First-principles data

wurtzite GaN [P6_3mc], As-Fe pair (AsN–FeGa), charge -1, spin 2, about C1 symmetry, nucleus: Ga with 4 N at 1.90 to 1.96 Å, 3.26 Å from the atom with the most spin | r2SCAN on HSE06 geometries (remark: the isotropic part lacks core polarization; in a test radical the isotropic part was over 25% off the all-electron value) | isotropic ⁶⁹Ga hyperfine coupling a 11.4 MHz | axial ⁶⁹Ga hyperfine coupling b (A∥ = a + 2b) 0.77 MHz
monoclinic Ga2O3, Ca-In pair (CaGa–InGa), charge +1, spin 1, on the Ga site with 6 O at a mean 2.00 Å and the Ga site with 6 O at a mean 2.00 Å, about C1 symmetry, nucleus: Ga with 6 O at 1.92 to 2.08 Å, 2.08 Å from the atom with the most spin | r2SCAN on HSE06 geometries (remark: the isotropic part lacks core polarization; in a test radical the isotropic part was over 25% off the all-electron value) | isotropic ⁶⁹Ga hyperfine coupling a -21.2 MHz | axial ⁶⁹Ga hyperfine coupling b (A∥ = a + 2b) -0.25 MHz